Computed values

Task: estimate the r2SCAN+rVV10 result for Cu$_2$TiTe$_3$ in C2/m, No. 12 (wavelength: 500, thickness: 10).
Answer: reflectance at 500 nm 43 %, plasmonic quality −ε1/ε2 at 500 nm 0.00, lightness L* 71, redness a* 0.00, yellowness b* 0.0 and chroma C* 0.0